Simulation summary

Formula & Space group & System & Method & Remark & Result & measured \\
\hline
NbO₄Ti & #30 & (010) slab, 9.3 Å film & PBE & - & net magnetic moment μ 0.00 μB/atom & - \\
In4Ga2As2PSb3 & C2 & - & PBEsol & - & formation energy -0.14 eV per atom & - \\
MgO₄SnZn & #74 & - & PBE & - & theoretical density 5.465 g/cc; mean nearest-neighbour distance 2.029 Å; a-axis lattice constant 6.149 Å; b 6.176 Å; c-axis length 8.719 Å; average distance from Zn to its 6 nearest neighbors 2.129 Å & - \\
Ag₂FeNi₃O₈ & #166 & - & PBEsol & - & theoretical density 6.566 g/cc; mean nearest-neighbour distance 1.938 Å; a-axis lattice constant 6.002 Å; c-axis length 14.00 Å; average distance from Ag to its 4 nearest neighbors 2.129 Å & - \\
KCNS & Pbcm & (010) surface, 9.9 Å film & PBE & doubtful: it includes the strain energy of another functional's geometry & specific surface energy 0.16 J m⁻² & - \\
CuInTe2 & I-42d & - & SevenNet-l3i5 (machine-learned potential) & - & formation energy -0.29 eV per atom & formation enthalpy = -107.1 kJ/mol, or -0.2775 eV/atom \\
GaSe₈Ta₄ & #216 & (001) slab, 10.3 Å film & PBEsol & - & E_vac − E_F 4.52 eV & - \\
CSi₃ & #160 & point defect In_Si (next to 3 C), 1 in 21 & PBE & - & density of states within about 0.4 eV of the Fermi energy 0.143 states/eV per atom & - \\
BeO₄Te & #82 & - & LDA & - & calculated largest gap near E_F 2.744 eV; calculated energy gap between occupied and unoccupied states 2.744 eV & - \\
CoCu₃ & #221 & (111) slab, 8.2 Å film & revPBE & - & density of states within about 0.2 eV of the Fermi energy 0.937 states/eV per atom; spin polarization near E_F -59.57 %; maximum spin magnetic moment on a single atom 1.581 Bohr magnetons & - \\
MoS₂Te₂W & #156 & - & PBE+D3(BJ) & - & a-axis lattice constant 3.313 Å; c-axis length 12.77 Å & - \\
NiPZr₂ & #11 & (010) slab, 5.5 Å film & LDA & - & density of states within about 0.2 eV of the Fermi energy 1.171 states/eV per atom & - \\
HfO₂ & - & slab cut parallel to the (100) plane, about 7 Å thick, with Se for the outermost O & PBEsol & doubtful & E_vac − E_F 3.91 eV & - \\
CsH₆KO₆Sn & #146 & - & r2SCAN+D3(BJ) & - & calculated energy band gap 4.04 eV & - \\
Te₂W & - & point defect W_Te⁰ in a sheet, 36-atom cell & PBEsol & - & calculated largest gap near E_F 0.907 eV; calculated energy gap between occupied and unoccupied states 0.000 eV & - \\
ordered MgS₀.₂₅Se₀.₇₅ & #160 & - & LDA & - & a-axis lattice constant 4.106 Å; c-axis length 40.28 Å & - \\